Computed values

| compound | space group | case | theory | remark | result |
|---|---|---|---|---|---|
| PdSi | Pnma | randomly placed Pd vacancies, 6.2 per 100 lattice sites, or 12% of the Pd sites | DFT (PBEsol) | a cell changed shape, which a film might not allow | typical Pd–Pd nearest-neighbor distance 2.85 Å; typical shortest Pd–Si distance for each Pd atom 2.42 Å; typical Si–Si nearest-neighbor distance 2.68 Å |
| trigonal Pd₂Al₃ | P3̄m1 | random distribution of palladium vacancies, concentration 15% on the palladium sublattice, 6.0 per 100 sites overall | DFT (PBEsol) | - | typical Pd–Pd nearest-neighbor distance 2.88 Å; typical shortest Pd–Al distance for each Pd atom 2.51 Å; typical Al–Al nearest-neighbor distance 2.82 Å |